First-principles data

Crystal & Symmetry & System & Functional & Remark & Result \\
\hline
CuZn₂AlTe₄ & Pnma, orthorhombic & antimony dopant on a tellurium site & r2SCAN+rVV10, against HSE06's band edges & - & acceptor ionization energy ΔEA from the valence band edge 0.38 eV; depth of the defect's deepest level from the nearer band edge 0.38 eV; classical capture barrier 4.86 eV \\
CuBeBr₃ & C222, orthorhombic & selenium dopant on a bromine site & r2SCAN+rVV10, against HSE06's band edges & - & acceptor ionization energy ΔEA from the valence band edge 1.64 eV; depth of the defect's deepest level from the nearer band edge 1.64 eV \\
PbTiO₃ & R3m, rhombohedral & aluminum dopant on a titanium site & r2SCAN, against HSE06's band edges & - & acceptor ionization energy ΔEA from the valence band edge 0.04 eV; depth of the defect's deepest level from the nearer band edge 0.04 eV \\
CsRbNb2N4 & Pbca & Zr on Nb's site & a hydrogen-like model (on r2SCAN's band mass) & a hydrogen-like estimate & acceptor ionization energy ΔEA from the valence band edge 0.05 eV; depth of the defect's deepest level from the nearer band edge 0.05 eV \\
Be₃Te₂IBr & I4̄2d, tetragonal & lithium dopant on a beryllium site & r2SCAN, against HSE06's band edges & - & acceptor ionization energy ΔEA from the valence band edge 0.62 eV; depth of the defect's deepest level from the nearer band edge 0.62 eV \\
ilmenite-type TiSnO₃ & - & aluminum dopant on a titanium site & a hydrogen-like model (on r2SCAN+rVV10's band mass) & - & acceptor ionization energy ΔEA from the valence band edge 0.01 eV; depth of the defect's deepest level from the nearer band edge 0.01 eV \\
BiAuW₂O₈ & C2/c, monoclinic & niobium dopant on a tungsten site & r2SCAN, against HSE06's band edges & - & acceptor ionization energy ΔEA from the valence band edge 0.48 eV; depth of the defect's deepest level from the nearer band edge 0.48 eV; classical capture barrier 0.78 eV \\
RbScS₂ & R3̄m, rhombohedral & phosphorus dopant on a sulfur site & r2SCAN+rVV10, against HSE06's band edges & - & acceptor ionization energy ΔEA from the valence band edge 1.07 eV; depth of the defect's deepest level from the nearer band edge 1.07 eV \\